Simulation summary

r2SCAN+rVV10 run on MnCl₂(101̄4) facet, reaction Mn(CH3COO)2* → Mn vacancy + Mn(CH3COO)2(g) at a top Mn atom (originally bonded to 5 Cl), 1.58 nm² supercell (remark: not checked against measurements) finished: desorption energy of the etch product = 2.95 eV
rev-vdW-DF2 run on Cu(hfac)(cod) adsorbed on Al-terminated θ-CuAl2(001) precovered with 1.6 CH3CH(CH2)CH3 per nm², 1.83 nm² cell, cod: 1,5-cyclooctadiene, hfac: hexafluoroacetylacetonate (remark: this method missed its lab check on clean surfaces; the surface itself rearranges; an adsorbed state may be short-lived; it may split as it lands; the layer has a lower arrangement that the search missed) finished: adsorption energy (negative if bound) = -3.43 eV
r²SCAN run on near-interface V_O, SiO₂ on the polar faces of Al₀.₂₅Ga₀.₇₅N, 3.0 Å into the amorphous SiO2 from interface 1, the metal face, (0001), of Al0.25Ga0.75N against SiO2, total charge 0, reaction: Si-Si + H2 → Si-H + H-Si (remark: one path at one site in one model; only H's modes are counted, with one too many at the saddle; not checked against measurements) finished: zero-point correction to the forward barrier (with hydrogen) = -0.086 eV, zero-point correction to the forward barrier (with deuterium) = -0.061 eV, zero-point correction to the reverse barrier (with hydrogen) = -0.108 eV, zero-point correction to the reverse barrier (with deuterium) = -0.076 eV, zero-point correction to the reaction energy (with hydrogen) = 0.022 eV, zero-point correction to the reaction energy (with deuterium) = 0.016 eV
HSE06-D3(BJ)//r2SCAN+rVV10 run on MgF₂(110) facet, ligand transfer F* + AlCl3 → Cl* + AlFCl2, which hands Cl to a top Mg atom (originally bonded to 5 F), 1.58 nm² supercell (remark: not checked against measurements) finished: adsorption energy before reaction (negative if bound) = -2.45 eV
PBEsol on rescaled r2SCAN geometries run on tungsten monocarbide (WC) (P6̄m2), freestanding 1.28 nm thick membrane with (0001) surface orientation, made, thickness 9 atomic layers, two W-terminated surfaces, plus an ordered top-side H adlayer, areal density 6.8 at./nm² (remark: not checked against measurements) finished: adsorption energy per H atom (against ½ H2, negative if bound, without zero-point energy) = -0.93 eV
PBEsol on HSE06 geometries run on m-zirconium oxide, fluorine–hafnium defect pair (F_{O}–Hf_{Zr}), charge 0, spin 1/2, on the O site with 3 Zr at a mean 2.09 Å, about C1 symmetry, nucleus: Hf with 6 O at 2.04 to 2.24 Å and 1 F at 2.12 Å, part of the defect, 4.18 Å from the atom with the most spin finished: net spin on the atom (in its Voronoi cell) = 0.003 electrons
rev-vdW-DF2 run on solid V(C11H21Si2)2 (C11H21Si2 has SMILES C[Si](C)(C)c1cc[c-]([Si](C)(C)C)c1), molecular solid, C2/c, 2 f.u. per primitive cell (remark: this method missed its lab check on differences between like compounds; melting and decomposition are ignored; this method overstates metal-organics' vapor pressures, on average over tenfold; this functional's sublimation energies depend on the pseudopotentials) finished: log10 of the vapor pressure in Pa (25 °C) = -5.1, log10 of the vapor pressure in Pa (100 °C) = -0.4, log10 of the vapor pressure in Pa (150 °C) = 1.8, log10 of the vapor pressure in Pa (200 °C) = 3.5, sublimation temperature at a vapor pressure of 1 Torr = 432 K
r2SCAN+rVV10 on rev-vdW-DF2 geometries run on bare rutile SnO2(110), ordered monolayer of the phosphonic acid C4H11O3P (R-PO(OH)2 → RPO3H* + H*, R = butyl, H* on a surface anion), 2.33 molecules per nm², 1 per cell (remark: not checked against measurements; sensitive to the slab's thickness; protons moved, so the layer isn't quite the equation's product) finished: reaction energy per molecule (from the uncoated surface and the gas, negative if favourable) = -4.53 eV
HSE run on bixbyite In2O3 (Ia-3), Os on In's site, charge +2, spin 3/2, on the In site with 6 O at a mean 2.18 Å, about S6 symmetry, nucleus: O with 4 In at 2.11 to 2.25 Å, 4.01 Å from the atom with the most spin, mean of 6 alike finished: principal ¹⁷O hyperfine value (smallest in size) = -0.32 MHz, principal ¹⁷O hyperfine value (middle in size) = -0.41 MHz, principal ¹⁷O hyperfine value (largest in size) = -1.12 MHz, core-polarization part of the isotropic ¹⁷O hyperfine coupling = 0.11 MHz
rev-vdW-DF2 run on splitting of surface-bound NH₃ into surface-bound NH₂ and H on the iridium (111) surface already carrying 1.9 cyclopentadienyl ligands per square nanometer, supercell area of 1.61 nm² (remark: the layer has a lower arrangement that the search missed) finished: N-H distance in the transition state (breaking bond) = 1.63 Å, magnitude of the transition state's imaginary frequency (rigid slab) = 824 cm-1, net Bader charge on the adsorbate in the transition state = -0.14 e, zero-point correction to the forward barrier = -0.23 eV
rev-vdW-DF2 run on dissociation of adsorbed SiH₂I₂ into adsorbed SiHI₂ and H on the F-covered, Si-terminated TaSi₂(101̄2) surface (15.7 F nm⁻²), supercell area of 1.53 nm² (remark: this method missed its lab check on clean surfaces' barriers; the layer has a lower arrangement that the search missed; the surface itself rearranges; the layer rearranges into a lower form than its reference; the search may have missed a lower arrangement of the layer; may include a further rebuilding of the surface; it binds differently on the clean surface; the clean surface's value is doubtful) finished: energy of the transition state less that on the clean surface, both relative to the gas = 1.81 eV
HSE run on an O vacancy with added N near the interface of amorphous HfO2 on amorphous SiO2 (model 2), 1.0 Å into the amorphous HfO2 from interface 1 (remark: one site in one model; a lower structure may be missing; not checked against measurements) finished: passivation reaction energy (negative if exothermic) exchanging atoms with N2 molecules (Fermi level at mid-gap of amorphous HfO2) = 0.37 eV, passivation reaction energy (negative if exothermic) from NH3, releasing 3/2 H2 (Fermi level at mid-gap of amorphous HfO2) = 1.48 eV
RPBE on r2SCAN geometries run on V2AlC (P63/mmc), Zr migration by the vacancy mechanism, on Al's site, paired with a vacancy of Al (remark: the same calculation in r2SCAN missed its lab check; an upper bound; diffusion in real samples may be far faster) finished: activation energy of diffusion with equilibrium vacancies (against bulk Al) = 3.45 eV
r²SCAN run on amorphous indium gallium zinc oxide with an atomic ratio of In:Ga:Zn = 2:3:1, 36 Ga atoms, quenched structure 5, no defects (remark: such values missed their lab check; a learned potential made the glass) finished: mean size of the quadrupole coupling C_Q of ⁷¹Ga (over all) = 14.7 MHz, mean size of the quadrupole coupling C_Q of ⁷¹Ga (over the 23 bonded to 4 O) = 14.6 MHz, mean size of the quadrupole coupling C_Q of ⁷¹Ga (over the 13 bonded to 5 O) = 15.0 MHz
DD-PBE0 on HSE06 geometries run on cubic gallium(III) phosphide, silicon–vacancy defect pair (Si_{Ga}–V_{Ga}), charge -1, spin 1/2, about C1 symmetry, nucleus: P with 3 Ga at 2.32 to 2.34 Å, 3.6 Å from the atom with the most spin (remark: the isotropic part lacks core polarization) finished: isotropic ³¹P hyperfine coupling a = 161 MHz, axial ³¹P hyperfine coupling b (A∥ = a + 2b) = 27.4 MHz
r2SCAN on HSE06 geometries run on monoclinic HfO2 (P21/c), C on O's site next to W on Hf's site, charge +1, spin 1/2, on the O site with 4 Hf at a mean 2.20 Å, about C1 symmetry, nucleus: O with 3 Hf at 2.03 to 2.14 Å, 2.9 Å from the atom with the most spin (remark: this charge is never the stable one) finished: quadrupole coupling eQVzz/h of ¹⁷O = -0.51 MHz, net spin on the atom (in its Voronoi cell) = 0.024 electrons
rev-vdW-DF2 run on MoF₅ on Mo₃Si(110) with Si termination and an Cl precoverage of 7.4 per nm², supercell area of 1.35 nm² (remark: the layer rearranges into a higher form than its reference, and a lower one may exist; it may split as it lands) finished: shortest bond from adsorbate Mo to surface Mo = 2.53 Å, shortest bond from adsorbate Mo to surface Si = 2.73 Å, shortest bond from adsorbate F to surface Mo = 2.08 Å, shortest bond from adsorbate F to surface Si = 1.70 Å, longest Mo-F bond length within the adsorbate = 2.19 Å
DD-r2SCAN run on wurtzite gallium(III) nitride, manganese–nitrogen defect pair (Mn_{Ga}–Nᵢ), energetically preferred configuration in each charge state (remark: not checked against measurements) finished: lowest principal value of the elastic dipole (positive if it expands the crystal) (charge 0) = 12.0 eV, middle principal value of the elastic dipole (positive if it expands the crystal) (charge 0) = 12.4 eV, highest principal value of the elastic dipole (positive if it expands the crystal) (charge 0) = 23.3 eV
ωB97M-V/SMD//B3LYP-D4 with 12 explicit outer waters run on the aqueous equilibrium [Cu(C6H5N3)(H2O)5]²⁺ + C6H5N3 ⇌ [Cu(C6H5N3)2(H2O)4]²⁺ + H2O, ligand, in any protonation state: benzotriazole (remark: this method missed its lab check; the method's mean absolute error on like measurements is 2.5 log units) finished: log10 of the binding constant at 25 °C = 3.5, standard Gibbs energy of reaction at 25 °C = -19.7 kJ/mol
r2SCAN on HSE06 geometries run on beta-gallia (C2/m), rhodium incorporated on the gallium sublattice, charge +2, spin 1, on the Ga site with 6 O at a mean 2.00 Å, about Cs symmetry, nucleus: Ga with 4 O at 1.81 to 1.91 Å, 3.38 Å from the atom with the most spin, mean of 2 alike (remark: the isotropic part lacks core polarization; in a test radical the isotropic part was over 25% off the all-electron value) finished: isotropic ⁶⁹Ga hyperfine coupling a = -11.2 MHz, axial ⁶⁹Ga hyperfine coupling b (A∥ = a + 2b) = 1.26 MHz
LDA on r2SCAN+rVV10 geometries run on isolated GaN(0001) slab of 7 cation planes built from the P6_3mc wurtzite phase, 2×2 slab, 3 OH⁻ on the positive face and 3 H⁺ on the negative face, 1 Al on the Ga sublattice per 35 Å² cell, in the outermost cation layer next to the OH⁻-covered face (remark: the same calculation in r2SCAN+rVV10 missed its lab check) finished: segregation energy from the film's middle (negative if favorable) = -0.573 eV per Al
RPBE on rescaled PBEsol geometries run on wolfram (W) (Im3̄m), (301) slab, non-reconstructed, misoriented from the (100) plane (remark: not checked against measurements) finished: surface energy = 3.59 J/m2 [measured: W (Im-3m): mean surface energy = 2.8 J/m² (solid-vapor surface)]
HSE run on C on O's site with added H near the interface of amorphous Al2O3 on amorphous InGaZn4O7, 0.3 Å into the amorphous Al2O3 from interface 1 (remark: one site in one model) finished: net spin moment (charge state -1) = 0.00 μB
r2SCAN+rVV10 run on initially bare bixbyite Y₂O₃(111) after replacing 9.3 O per nm² with S, 1.94 nm² supercell (remark: a rebuilt layer, which a real surface needn't reach) finished: number of broken back bonds in the cell = 2